Simulation summary

Formula	Symmetry	Case	Theory	Seebeck coefficient at 600 K (doping 1e+18 per cm³) [μV/K]
trigonal PbBi4Te7	P-3m1	mobile holes (h⁺)	HSE06 + SOC	24